{"compound": "Hg3AsS4Br", "space_group": "P63mc", "method": "r2SCAN shifted to the HSE06 gap", "computed excess of the optical onset over the energy gap [eV]": 0.25, "optical absorption edge at 10 μm⁻¹ (direct transitions only) [eV]": 3.00, "direct contribution to the absorption coefficient at 589 nm [per μm]": 0.00, "theoretical maximum power conversion efficiency of a 0.5 μm thick solar cell from direct absorption [%]": 9.2}
{"compound": "Co1 La2 O6 Pd1", "space_group": "R-3, #148", "method": "r2SCAN+U shifted to the HSE06 gap", "computed excess of the optical onset over the energy gap [eV]": 0.16, "optical absorption edge at 10 μm⁻¹ (direct transitions only) [eV]": 2.68, "direct contribution to the absorption coefficient at 589 nm [per μm]": 0.00, "theoretical maximum power conversion efficiency of a 0.5 μm thick solar cell from direct absorption [%]": 11.6}
{"compound": "Li4RuSiO6", "space_group": "C2", "method": "r2SCAN shifted to the HSE06 gap", "computed excess of the optical onset over the energy gap [eV]": 0.08, "optical absorption edge at 10 μm⁻¹ (direct transitions only) [eV]": 2.06, "direct contribution to the absorption coefficient at 589 nm [per μm]": 13, "theoretical maximum power conversion efficiency of a 0.5 μm thick solar cell from direct absorption [%]": 17.2}
{"compound": "AmV(PO4)2", "space_group": "C2/m", "method": "r2SCAN+U shifted to the HSE06 gap", "computed excess of the optical onset over the energy gap [eV]": 0.03, "optical absorption edge at 10 μm⁻¹ (direct transitions only) [eV]": 5.83, "direct contribution to the absorption coefficient at 589 nm [per μm]": 0.00, "theoretical maximum power conversion efficiency of a 0.5 μm thick solar cell from direct absorption [%]": 5.2}
{"compound": "Ba1 Bi1 F1 Se2", "space_group": "P4/nmm, #129", "method": "r2SCAN shifted to the HSE06 gap + SOC", "computed excess of the optical onset over the energy gap [eV]": 0.00, "optical absorption edge at 10 μm⁻¹ (direct transitions only) [eV]": 1.16, "direct contribution to the absorption coefficient at 589 nm [per μm]": 71, "theoretical maximum power conversion efficiency of a 0.5 μm thick solar cell from direct absorption [%]": 18.1}
{"compound": "Cl6 I1 Se6 W1", "space_group": "P-1, #2", "method": "r2SCAN+U+rVV10 shifted to the HSE06 gap", "computed excess of the optical onset over the energy gap [eV]": 0.16, "optical absorption edge at 10 μm⁻¹ (direct transitions only) [eV]": 1.93, "direct contribution to the absorption coefficient at 589 nm [per μm]": 18, "theoretical maximum power conversion efficiency of a 0.5 μm thick solar cell from direct absorption [%]": 26.8}
{"compound": "Li2 Pb1 Se4 Si1", "space_group": "Cm, #8", "method": "r2SCAN shifted to the HSE06 gap", "computed excess of the optical onset over the energy gap [eV]": 0.12, "optical absorption edge at 10 μm⁻¹ (direct transitions only) [eV]": 2.74, "direct contribution to the absorption coefficient at 589 nm [per μm]": 0.00, "theoretical maximum power conversion efficiency of a 0.5 μm thick solar cell from direct absorption [%]": 10.7}
{"compound": "C15H10O2", "space_group": "P-1, #2", "method": "r2SCAN+rVV10 shifted to the HSE06 gap", "computed excess of the optical onset over the energy gap [eV]": 0.02, "optical absorption edge at 10 μm⁻¹ (direct transitions only) [eV]": 2.79, "direct contribution to the absorption coefficient at 589 nm [per μm]": 0.00, "theoretical maximum power conversion efficiency of a 0.5 μm thick solar cell from direct absorption [%]": 7.6}
{"compound": "RbTlMoS4", "space_group": "Cmcm", "method": "r2SCAN+rVV10 shifted to the HSE06 gap", "computed excess of the optical onset over the energy gap [eV]": 0.34, "optical absorption edge at 10 μm⁻¹ (direct transitions only) [eV]": 1.89, "direct contribution to the absorption coefficient at 589 nm [per μm]": 12, "theoretical maximum power conversion efficiency of a 0.5 μm thick solar cell from direct absorption [%]": 24.6}
{"compound": "As2 Na1 Ni1 Rb1", "space_group": "Cmcm, #63", "method": "r2SCAN shifted to the HSE06 gap", "computed excess of the optical onset over the energy gap [eV]": 0.60, "optical absorption edge at 10 μm⁻¹ (direct transitions only) [eV]": 2.17, "direct contribution to the absorption coefficient at 589 nm [per μm]": 4.7, "theoretical maximum power conversion efficiency of a 0.5 μm thick solar cell from direct absorption [%]": 16.9}
{"compound": "Po1 Rb3 Se3 Ta1", "space_group": "R3m, #160", "method": "r2SCAN shifted to the HSE06 gap + SOC", "computed excess of the optical onset over the energy gap [eV]": 0.02, "optical absorption edge at 10 μm⁻¹ (direct transitions only) [eV]": 2.79, "direct contribution to the absorption coefficient at 589 nm [per μm]": 0.00, "theoretical maximum power conversion efficiency of a 0.5 μm thick solar cell from direct absorption [%]": 15.0}
{"compound": "Bi2 Cl1 Nd1 O4", "space_group": "P4/mmm, #123", "method": "r2SCAN shifted to the HSE06 gap", "remark": "4f levels left out", "computed excess of the optical onset over the energy gap [eV]": 0.63, "optical absorption edge at 10 μm⁻¹ (direct transitions only) [eV]": 4.29, "direct contribution to the absorption coefficient at 589 nm [per μm]": 0.00, "theoretical maximum power conversion efficiency of a 0.5 μm thick solar cell from direct absorption [%]": 5.0}
{"compound": "Ce3 K4 S8 Sc1", "space_group": "R-3m, #166", "method": "r2SCAN+rVV10 shifted to the HSE06 gap", "computed excess of the optical onset over the energy gap [eV]": 0.16, "optical absorption edge at 10 μm⁻¹ (direct transitions only) [eV]": 5.24, "direct contribution to the absorption coefficient at 589 nm [per μm]": 0.00, "theoretical maximum power conversion efficiency of a 0.5 μm thick solar cell from direct absorption [%]": 6.1}
{"compound": "At1 Bi1 S1", "space_group": "P2_1/m, #11", "method": "r2SCAN+rVV10 shifted to the HSE06 gap", "computed excess of the optical onset over the energy gap [eV]": 0.22, "optical absorption edge at 10 μm⁻¹ (direct transitions only) [eV]": 2.35, "direct contribution to the absorption coefficient at 589 nm [per μm]": 1.0, "theoretical maximum power conversion efficiency of a 0.5 μm thick solar cell from direct absorption [%]": 18.7}
{"compound": "K2 Na1 Sb1 Se4", "space_group": "I-42m, #121", "method": "r2SCAN+rVV10 shifted to the HSE06 gap", "computed excess of the optical onset over the energy gap [eV]": 0.56, "optical absorption edge at 10 μm⁻¹ (direct transitions only) [eV]": 3.04, "direct contribution to the absorption coefficient at 589 nm [per μm]": 0.00, "theoretical maximum power conversion efficiency of a 0.5 μm thick solar cell from direct absorption [%]": 7.0}
{"compound": "GeI2 (germanium(II) iodide)", "space_group": "R-3m, #166", "method": "r2SCAN+rVV10 shifted to the HSE06 gap", "computed excess of the optical onset over the energy gap [eV]": 0.22, "optical absorption edge at 10 μm⁻¹ (direct transitions only) [eV]": 3.06, "direct contribution to the absorption coefficient at 589 nm [per μm]": 0.00, "theoretical maximum power conversion efficiency of a 0.5 μm thick solar cell from direct absorption [%]": 7.4}